First-principles data

formula & symmetry & theory & remark & hole conductivity effective mass (directional harmonic mean) [m_0] \\
\hline
Ca2ZnF6 & P-3m1 & PBEsol & doubtful & 2.136 \\
monoclinic TiRb$_2$F$_4$Cl$_2$ & C2/m, no. 12 & PBEsol & doubtful & 4.994 \\
tetragonal InGaCaS$_4$ & P4/nbm, no. 125 & LMBJ & - & 1.024 \\
Zn3Ta2O8 & Cmce & PBEsol & doubtful & 2.578 \\